First-principles data

the transition state of the gas-phase oxidative addition PtCl2(CO)2 + GeH4 → PtH(GeH3)Cl2(CO)2, singlet path by ωB97X-D3(BJ) -> Ge-H distance (breaking bond) 1.68 Å, order of the breaking germanium-hydrogen bond from Mayer analysis 0.66, length of the forming Pt–Ge bond 2.71 Å, Mayer bond order of the forming Pt-Ge bond 0.29, length of the forming Pt–H bond 1.77 Å, Mayer bond order of the forming Pt-H bond 0.27